Q: What does PBE0-D3(BJ) give for the gas-phase reaction ZrCl4(NH2Me) → ZrCl4 + MeNH2?
A: The Zr-N distance to the leaving ligand in the reactant is 2.419 Å, the total Wiberg-Mayer bond order to the leaving ligand is 0.33, the relaxed force constant of the bond that breaks is 87 N/m, the Bader charge on the leaving ligand in the reactant is 0.09 e and the electronic dissociation energy to unrelaxed fragments is 140 kJ/mol.

Q: What does PBE0-D3(BJ) give for the gas-phase reaction Zr(NMe2)2 → Zr(NMe2) + NMe2 (remark: a ground state's spin is unsure)?
A: The Zr-N distance to the leaving ligand in the reactant is 2.000 Å, the total Wiberg-Mayer bond order to the leaving ligand is 1.11, the relaxed force constant of the bond that breaks is 312 N/m, the Bader charge on the leaving ligand in the reactant is -0.60 e and the electronic dissociation energy to unrelaxed fragments is 390 kJ/mol.

Q: What does PBE0-D3(BJ) give for the gas-phase reaction Zr(NMe2) → Zr + NMe2 (remark: a ground state's spin is unsure)?
A: The Zr-N distance to the leaving ligand in the reactant is 1.971 Å, the total Wiberg-Mayer bond order to the leaving ligand is 1.24, the relaxed force constant of the bond that breaks is 341 N/m, the Bader charge on the leaving ligand in the reactant is -0.53 e and the electronic dissociation energy to unrelaxed fragments is 351 kJ/mol.

Q: What does PBE0-D3(BJ) give for the gas-phase reaction ZrF4(NH3) → ZrF4 + NH3?
A: The Zr-N distance to the leaving ligand in the reactant is 2.458 Å, the total Wiberg-Mayer bond order to the leaving ligand is 0.29, the relaxed force constant of the bond that breaks is 79 N/m, the Bader charge on the leaving ligand in the reactant is 0.09 e and the electronic dissociation energy to unrelaxed fragments is 118 kJ/mol.

Task: estimate the PBE0-D3(BJ) result for the gas-phase reaction Zr(NMe2)(OiPr)3 → Zr(OiPr)3 + NMe2.
Answer: Zr-N distance to the leaving ligand in the reactant 2.043 Å, total Wiberg-Mayer bond order to the leaving ligand 0.94, relaxed force constant of the bond that breaks 290 N/m, Bader charge on the leaving ligand in the reactant -0.59 e and electronic dissociation energy to unrelaxed fragments 384 kJ/mol

Task: estimate the PBE0-D3(BJ) result for the gas-phase reaction ZrCl3(NH2) → ZrCl3 + NH2.
Answer: Zr-N distance to the leaving ligand in the reactant 1.989 Å, total Wiberg-Mayer bond order to the leaving ligand 1.16, relaxed force constant of the bond that breaks 350 N/m, Bader charge on the leaving ligand in the reactant -0.51 e and electronic dissociation energy to unrelaxed fragments 440 kJ/mol